DFT results

monoclinic Rb2S4SeThZn2 (C2/m) was studied in HSE06, where its calculated VBM–CBM gap equals 2.0 eV.

Within r2SCAN, tetragonal BaLaN4Ti2 (P4mm) is found to have a calculated density of 5.94 g/cc, a signed distance to the hull of all other phases (positive above) of 81 meV atom⁻¹, a cohesion energy of 5.86 eV atom⁻¹ and a total density of states (TDOS) at EF of 0.42 per eV per atom.

The (01-12) surface of rhombohedral Al3As5O12 (R3) was studied in r2SCAN (remark: perhaps lowered by a distortion), where its surface energy per unit area equals 0.5 J/m².

Within r2SCAN+U, NbVO4 (P21/c) is found to have a bulk modulus of 219 GPa.